## SiH3Cl adsorbed on Mo(321)
r2SCAN+rVV10//rev-vdW-DF2 results
remark: the same calculation in rev-vdW-DF2 missed its lab check on binding energies; some starts fell apart, so it may be short-lived
harmonic free energy of adsorption at 10 Pa (200 °C): -1.41 eV
harmonic free energy of adsorption at 10 Pa (300 °C): -1.16 eV
harmonic free energy of adsorption at 10 Pa (400 °C): -0.92 eV

## Zn* on Ru(0001)
rev-vdW-DF2 results
remark: this method missed its lab check on binding energies
harmonic free energy of adsorption at 10 Pa (200 °C): -0.68 eV
harmonic free energy of adsorption at 10 Pa (300 °C): -0.48 eV
harmonic free energy of adsorption at 10 Pa (400 °C): -0.29 eV

## Si-terminated hexagonal MoSi2(10-11) with adsorbed SiI3N(CH3)2
optB88-vdW//rev-vdW-DF2 results
remark: the same calculation in rev-vdW-DF2 missed its lab check on binding energies
harmonic free energy of adsorption at 10 Pa (200 °C): 0.46 eV
harmonic free energy of adsorption at 10 Pa (300 °C): 0.75 eV
harmonic free energy of adsorption at 10 Pa (400 °C): 1.03 eV